compound; symmetry; case; method; remark; result
Cs2KMoF6; Fm-3m; -; mBEEF; -; max. atomic spin moment m_s 2.607 μB
LaAuIn2Si; Imm2; -; MACE-MPA-0 (machine-learned potential); doubtful: it relaxed to a cell whose proportions differ from the given one's by over 8%; enthalpy of formation -0.40 eV/atom
CsLiO2Cl; Cm; -; r2SCAN; -; cell volume per atom 23.6 Å³/atom
ScInSb2Te6; R3m; -; r2SCAN+rVV10; -; DOS near E_F (about ±0.2 eV) 0.171 states/eV per atom
LaRhPb3; I4mm; -; r2SCAN; -; lowest Γ-point phonon frequency excluding acoustic modes (imaginary reported as negative) 51.57 cm⁻¹
CaNiSn3; I4mm; -; r2SCAN; -; computed VBM–CBM gap 0.00 eV
NaBiSe2; R-3m; -; PET-OMat-S (machine-learned potential); -; cell volume per atom 27.6 Å³/atom
MgGa2SnN4; Pmm2; -; TASK; -; computed VBM–CBM gap 1.43 eV
TaNb2Au6; R-3m; 2 GPa; PET-MAD-S 1.6 (machine-learned potential); -; cell volume per atom 17.0 Å³/atom
VSn2Se4Te2; C2/m; -; TPSS; "not the ground state; doubtful: it includes the strain energy of another functional's geometry"; enthalpy of formation -0.35 eV/atom
Hg3As2BrCl; P1; -; r2SCAN+D3(BJ)-ATM+SOC; -; cell volume per atom 29.5 Å³/atom
ordered Mo0.25W0.75O3; Pm; -; HSE06; -; minimum first-shell distance around W 1.744 Å
MgSn2; R-3m; -; PBEsol; without LO-TO splitting; highest Γ-point phonon frequency 221 cm⁻¹
In4NP3; Amm2; -; r2SCAN+rVV10; -; enthalpy of formation -0.18 eV/atom
SrPtSn2Si; I4mm; -; HSE06; without LO-TO splitting; highest Γ-point phonon frequency 358 cm⁻¹
Cd7Sn3; C2/m; -; BEEF-vdW; -; enthalpy of formation 0.04 eV/atom
RuNiGaSi; Pmmm; -; HSE06; -; cell volume per atom 12.2 Å³/atom
MgYAuCu; F-43m; -; TM; -; enthalpy of formation -0.40 eV/atom
IrO2; P42/mnm; -; r2SCAN; -; "DOS near E_F (about ±0.2 eV) 0.478 states/eV per atom; direction-averaged ω_p 3.894 eV; ab-plane unscreened plasma frequency 4.203 eV; ħω_p,c 3.187 eV; bulk resistivity × MFP, directional mean 12.07 10⁻¹⁶ Ω m²; basal-plane ρλ 10.79 10⁻¹⁶ Ω m²"
CdBe4SSe4; I-4m2; -; PBEsol; without LO-TO splitting; highest Γ-point phonon frequency 586 cm⁻¹
Ti3S3Se2Te; R3; -; vdW-DF-C09; -; cell volume per atom 20.8 Å³/atom
ScAgGa; P-6m2; +0.75% [1-100] uniaxial strain; LDA; -; "DOS near E_F (about ±0.2 eV) 0.718 states/eV per atom; average Fermi velocity 4.316 10⁵ m/s; E_strain 0.528 meV atom⁻¹; σ (uniaxial, tension positive) 1.270 GPa"
BaBi2S4; R-3m; -; GAM; -; hole conductivity effective mass (directional harmonic mean) 0.995 m_0
HfZrSeTe3; Cm; -; optB88-vdW; -; DOS near E_F (about ±0.4 eV) 0.228 states/eV per atom
Ba2MgCd3Ge4; C222; (001)-plane biaxial strain: +1%, cell clamped out of plane; PBEsol; -; "DOS near E_F (about ±0.2 eV) 0.404 states/eV per atom; E_strain 1.825 meV atom⁻¹; avg. in-plane stress (+ = tension) 1.109 GPa"
Y2Si3N6; C2/m; -; PBEsol; -; m_e* 0.78 m_0
Mn2OsSi; Pmmm; ε_biax = +2.4% in the (100) plane; LDA; doubtful; magnetic moment 0.50 Bohr magnetons per atom
NbRhPtCu; I-4m2; -; PBEsol; -; Debye temperature from elastic constants 378.6 K
TaCoIr2; I-4m2; -; r2SCAN+rVV10; -; "DOS near E_F (about ±0.2 eV) 0.822 states/eV per atom; average Fermi velocity 2.737 10⁵ m/s"
KSr2O6I; R-3; ε_biax = +1.5% in the (11-20) plane; DD-RSH-CAM; doubtful: the cells may differ in a second way, such as a distortion that only some of them made, so their differences needn't come from the stated change; computed smallest direct gap 7.370 eV
rutile MoO2; -; -; WC; -; "DOS near E_F (about ±0.2 eV) 0.511 states/eV per atom; spin polarization near the Fermi level 36.02 %; max. atomic spin moment m_s 1.620 μB"
Pd5Zn2Cu; I4/mmm; -; r2SCAN+SOC; doubtful; DOS near E_F (about ±0.2 eV) 0.310 states/eV per atom